[r2SCAN+rVV10] α-cristobalite SiO₂(101) with 4.9 single Si-OH groups per nm², reaction O-SiH2(NHtBu)* + O3 → O-SiH(NHtBu)(OOOH)* (oxidant's insertion; following O-H* + SiH2(NHtBu)2 → O-SiH2(NHtBu)* + tBuNH2; the grafted Si is bonded to one O of the surface), A = 1.63 nm² per surface cell: Bader atomic charge Q(Si) of the reacting atom in the transition-state structure = 2.98 e, Bader atomic charge Q(H) of the reacting atom in the transition-state structure = -0.42 e